{"compound": "aqueous cleavage of the Si-C bond of SiF3-C6H5 (a cluster model of a low-k film, as made or after a plasma) by water", "system": "associative mechanism, in pure water, 3 extra water molecules treated explicitly", "method": "PBE0-D3(BJ)/SMD//B3LYP-D4", "remark": "this method missed its lab check; the change with temperature is unreliable", "log10 of the pseudo-first-order Eyring rate constant per bond in s⁻¹ at 80 °C in pure water": -5.6, "log10 of the pseudo-first-order Eyring rate constant per bond in s⁻¹ at 160 °C in pure water": -3.7}
{"compound": "cerium-doped HfO2 in the polar Pca2_1 phase, Ce on 12.5% of cation sites", "system": "biaxially strained (-2%) (111) film, single Hf28Ce4O64 SQS, coherent polarization reversal through the tetragonal structure", "method": "HSE06 on r2SCAN+rVV10 geometries", "remark": "the tetragonal structure is distorted", "calculated bandgap (at the transition state) [eV]": 4.04}
{"compound": "interstitial O near the interface of amorphous HfO2 on amorphous InGaZn4O7", "system": "0.5 Å into the amorphous InGaZn4O7 from interface 1, bonded to 1 Ga + 1 In + 2 Zn at charge 0, bonded to 1 Ga + 1 In + 2 Zn at charge -2", "method": "HISS", "remark": "one site in one model; a metastable level in HSE06; includes a wider rearrangement of the stack; the defect moves or rebonds away from this site; the same calculation in HSE06 missed its lab check", "(-1/-2) charge transition level above the a-InGaZn4O7 VBM [eV]": 2.11}
{"compound": "amorphous Ga-Zn oxide (Ga:Zn = 1:1)", "system": "Ga atom (bonded to 4 O at 1.81 to 1.90 Å), defect-free, quenched sample 7", "method": "LAK on r2SCAN geometries", "remark": "such values missed their lab check; a learned potential made the glass", "quadrupole interaction constant C_Q of the ⁷¹Ga nucleus [MHz]": 21.9}